{"compound": "adsorbate-free Cu (111) facet", "system": "surface Cu atom (bonded to 9 Cu, and to As of the adsorbate; level with the adsorbate-free surface's top heavy atom) beside intact adsorbed AsCl3, coverage 1.14 per nm²", "method": "RPBE ΔSCF on r2SCAN+rVV10 geometries", "remark": "its lab check passed, but had no case like this; at best metastable, as a reacted form is lower", "core-level Cu 2p3/2 binding energy (from the Fermi level, calibrated to one measured line) [eV]": 933.18, "core-level Cu 2p3/2 binding-energy shift (relative to the substrate's own line) [eV]": 0.37}